DFT results

Q: What does RPBE + transition-state theory with r²SCAN vibrations give for HfSi$_{2}$ (hafnium disilicide) (Cmcm) (0.2 at.% Si-rich) (remark: the same calculation in r2SCAN missed its lab check on diffusion in compounds; a lower path may exist)?
A: The diffusion activation energy Q in the a direction at 300 °C for net transport of entire formula units (not tracer diffusion) is 3.34 eV, the log10 D$_{a}$ of whole formula units (D$_{a}$ in cm²/s, net transport along a, not tracer) at 100 °C is -46.4, the log10 D$_{a}$ of whole formula units (D$_{a}$ in cm²/s, net transport along a, not tracer) at 300 °C is -30.6 and the log10 D$_{a}$ of whole formula units (D$_{a}$ in cm²/s, net transport along a, not tracer) at 400 °C is -26.2.